Calculated properties

Sr2LaFe3O9 in P-3m1 by r2SCAN+U (remark: the magnetic order is undecided) => total magnetic moment per atom 0.00 μ_B/atom
CeNiGa in P-62m by r2SCAN => ρ 8.29 g/cm^3, energy above the convex hull of competing phases -62 meV/atom, energy of cohesion 4.42 eV/atom, total DOS at the Fermi energy 0.64 per eV per atom
LaGaN2 in P21/c by PBE => formation enthalpy -0.79 eV/atom
Nb3Ni5Sb5 in I-4m2 by PBE => total magnetic moment per atom 0.00 μ_B/atom
AgMoF4 in I41md by r2SCAN+U => max. atomic moment 1.65 μ_B, μ_0M 0.00 T, E(lowest non-FM order) − E(FM) -12 meV per magnetic atom
CdAl2Te4 in I-42m by HSEsol => calculated E_g^dir 2.13 eV, ρ 5.10 g/cm^3, energy above the convex hull of competing phases 15 meV/atom; vs experiment: CdAl2Te4 (defect chalcopyrite (uncertain), I-4): density = 5.1 g/cm³
Na2BiO2Cl in P2/c by HSE06+D3 => calculated E_g^dir 3.20 eV, ρ 5.02 g/cm^3, energy above the convex hull of competing phases 62 meV/atom
MnSnO4 in P21/c by r2SCAN+U => total magnetic moment per atom 0.00 μ_B/atom